Computed values

a HfNiAl(10-10) slab in P-62m, No. 189 (17.7-Å-thick slab) was studied in DFT-PBEsol, where its surface energy per unit area equals 2.43 J m⁻².